Simulation summary

PBEsol gives the band of the antisymmetric deformation of SnH3 bonded to Si (2 modes per cell) at the reacting site after the step SnH4(g) → SnH3* + H* (at the two atoms of one dimer (bare Si and bare Si)) on clean Si(001)-2×1 (2.4 nm² cell) (remark: not checked against measurements; the product may have lower forms; rough, from few k-points) an infrared band strength per cell, summed over the two in-plane axes of 120 km/mol.